First-principles data

1. (1̄11)-oriented monoclinic HfO₂ after surface hydroxylation (2.3 × 10¹⁴ terminal and 2.3 × 10¹⁴ bridging OH groups/cm²), O atom (bonded to C and Si) of intact adsorbed (3-aminopropyl)triethoxysilane, coverage 0.76 per nm²: HSE06 ΔSCF on r2SCAN+rVV10 geometries (remark: its lab check passed, but had no case like this; partly dissociated, with a bond stretched by over 18%; a bond of the surface opens) oxygen 1s ionisation energy referred to the adsorbate-free surface's vacuum level after calibration against a single measured line 536.50 eV, XPS chemical shift of O 1s from the substrate component 1.31 eV
2. gas-phase reaction SnH3(NiPr2) → SnH3(NHiPr) + propene: r2SCAN-D4//PBE0-D3(BJ) (remark: not checked against measurements) ΔH‡_298K for a single step 239.2 kJ mol⁻¹